cubic NbV (Pm-3m) by PET-OMAD-S (machine-learned potential) => enthalpy of mixing ΔH_mix with respect to pure Im-3m vanadium and Im-3m niobium 44.02 meV per atom
rhombohedral PbSnSe2Te (R3m), sheet, 1 ML by rVV10 => ΔE_f -0.20 eV per atom
rhombohedral Ga2Al2As3Sb(11-20) (R3m), t_film = 6.2 Å by PBE => nearest-neighbor distance averaged over all atoms 2.503 Å, film thickness t from the outermost nuclear positions 5.017 Å, shortest interatomic distance 2.454 Å
rhombohedral MgZnTe2(11-20) (R3m), t_film = 4.4 Å by LDA (remark: doubtful: it includes the strain energy of another functional's geometry) => surface formation energy 0.35 J m-2
W2TaMoSe8, sheet by PBEsol => workfunction 5.40 eV
monoclinic Li3Al2GaO6 (C2/m) by PBE => directionally averaged hole effective mass (harmonic mean) 1.401 m0, mixing energy relative to LiAlO2 and LiGaO2 in the R-3m structure 8.068 meV per atom
VWMoSi6 (Fmm2), (100) surface, 4.5 Å film by r2SCAN+SOC => workfunction 4.54 eV
tetragonal bismuth(III) oxychloride (P4/nmm), sheet, 1 ML by PBE+D3(BJ) => CBM depth below vacuum 4.65 eV
monoclinic Ga4AlSb5 (Cm), substitutional arsenic on the antimony site (site 1 of 5), 1 in every 15 substituted by r2SCAN => calculated largest gap near E_F 0.502 eV, calculated HOMO-LUMO energy gap ΔE_HL 0.502 eV [observed: Al0.2Ga0.8Sb (alloy, F-43m): band gap = 0.94 eV (300 K, cast ingot, p-type 8.6e17 to 2.8e18 cm-3, optical)]
rhombohedral Sc2InAlO6 (R3), neutral oxygen vacancy (site 1 of 2), periodic cell with 40 atoms by LDA => calculated largest gap near E_F 1.878 eV, calculated HOMO-LUMO energy gap ΔE_HL 1.878 eV
hexagonal SrGaAl (P-6m2), neutral strontium vacancy, 24-atom supercell, elemental reference states by SevenNet-0 (machine-learned potential) => formation energy 2.33 eV
Heusler FeCo2Ge (Fm-3m) by PBE => average band velocity magnitude at E_F 2.753 10⁵ m/s, largest local magnetic moment (spin contribution) 2.758 μB
cubic Tm4CdHgS8 (F-43m) by LDA => net spin moment 0.53 μB/atom
Si3GeSn2 (Imm2) by r2SCAN+rVV10 => DOS near E_F (about ±0.4 eV) 0.095 states/eV per atom
MnS (R-3m), Ga substituting for Mn, 1 in 14 by PBEsol => unit-cell edge length a 3.560 Å, c-axis lattice parameter 8.722 Å, mean dopant-site bond length (CN = 6) 2.531 Å, atomic volume change ΔΩ/Ω_0 0.123 %
WS2, neutral S-on-W antisite in a sheet, 36-atom cell by optB88-vdW => CBM depth below vacuum 4.95 eV